Calculated properties

With GGA-PBE, we obtain for ZrCu (Pm-3m, cubic) (-0.75% biaxial strain parallel to (001)) (remark: doubtful) an average in-plane normal stress (+ tensile, − compressive) of -0.310 GPa.